DFT results

amorphous InGaZnO4 of low density (5.24 g/cm³), Zn atom (bonded to 4 O at 1.95 to 2.03 Å), defect-free, quenched sample 5; DFT (r2SCAN) (remark: such values missed their lab check; a learned potential made the glass); quadrupole coupling C_Q of ⁶⁷Zn -13.0 MHz; field-gradient asymmetry η 0.79